HSE06 gives monoclinic Pb2Sb2O7 (lead antimonate) in C2/m (lattice parameters set to Ca2Sb2O7 values) (remark: without LO-TO splitting) an ω_max(Γ) of 915 cm^-1.
HSE06 predicts that rhombohedral YLaSeTe in R3m (remark: without LO-TO splitting) has an ω_max(Γ) of 202 cm^-1.
r2SCAN predicts that monoclinic Ge5C3 in Cm (biaxial ε∥ = +1%, (001) plane) (remark: without LO-TO splitting) has an ω_max(Γ) of 859 cm^-1.
SevenNet-l3i5 (machine-learned potential) predicts that SrRh2B2N in I4/mmm (at 5 GPa) (remark: without LO-TO splitting) has an ω_max(Γ) of 1122 cm^-1.
r2SCAN gives Sn2HfSiO8 in C2/m (remark: without LO-TO splitting) an ω_max(Γ) of 809 cm^-1.
PBEsol predicts that tetragonal Ag5BrI4 in I4/mmm (lattice parameters set to Na5BrI4 values) (remark: without LO-TO splitting) has an ω_max(Γ) of 133 cm^-1.
r2SCAN gives tetragonal AlAgMg2Se4 in I-42m (remark: without LO-TO splitting) an ω_max(Γ) of 357 cm^-1.
PET-OMAD-S+D3(BJ) (machine-learned potential) predicts that BaSWO6 in P3 (remark: without LO-TO splitting) has an ω_max(Γ) of 977 cm^-1.
MACE-MPA-0 (machine-learned potential) predicts that trigonal InNi2PdSb in P3m1 (pressure: 5 GPa) (remark: without LO-TO splitting) has an ω_max(Γ) of 260 cm^-1.
r2SCAN gives tetragonal Sr2SiO4 (strontium orthosilicate) in I4/mmm (remark: without LO-TO splitting) an ω_max(Γ) of 622 cm^-1.
PBEsol predicts that orthorhombic Sn3Ge5 in Pmm2 (remark: without LO-TO splitting) has an ω_max(Γ) of 254 cm^-1.
SevenNet-l3i5 (machine-learned potential) gives cubic In2Pt in Fm-3m (+1.5% shear, axes [110] and [001]) (remark: without LO-TO splitting) an ω_max(Γ) of 119 cm^-1.